Calculated properties

CF2 adsorbed on Si(100)-(2×1), with one F on each dimer atom (coverage 0.85 per nm², intact) was studied in HSE06-D3//r²SCAN+rVV10 (remark: not checked against measurements; at best metastable, as a reacted form is lower in r2SCAN+rVV10), where its binding energy to the surface (negative if bound) equals -0.28 eV.

Within rev-vdW-DF2//r²SCAN+rVV10, SiMe3Cl adsorbed on amorphous SiO2 with 4.1 Si-CH3 per nm² (coverage 0.69 per nm², intact) (remark: not checked against measurements; one small patch, and a learned potential made the glass) is found to have a binding energy to the surface (negative if bound) of -0.42 eV.

Within r²SCAN+rVV10, tBuNH2 adsorbed on bare α-Al2O3(0001) (coverage 0.73 per nm², intact) is found to have a binding energy to the surface (negative if bound) of -2.23 eV.

Within HSE06-D3//r²SCAN+rVV10, aniline adsorbed on bare monoclinic HfO2(001) (coverage 0.95 per nm², intact) (remark: the surface is metastable, as it has a lower form) is found to have a binding energy to the surface (negative if bound) of -1.73 eV.